1. hydrogen-terminated silicon (110) surface (one H per topmost atom) after replacing 4.8 hydrogen atoms per square nanometer with fluorine, recoil ejection of SiF from the surface, kick along the outward normal to the group SiF as a whole, which has 3 Si-Si bonds to the surface and whose Si lies 1.29 Å below the highest atom, 1.25 nm² cell at 0 K, one trajectory after a recoil of 9.502 eV: r2SCAN molecular dynamics restoring force on the SiF group at t = 8.55 fs 3.12 eV/Å, restoring force on the SiF group at t = 17.49 fs 4.02 eV/Å, restoring force on the SiF group at t = 27.99 fs 4.04 eV/Å, restoring force on the SiF group at t = 41.49 fs 2.67 eV/Å, restoring force on the SiF group at t = 56.49 fs 1.81 eV/Å, restoring force on the SiF group at t = 75.99 fs 1.14 eV/Å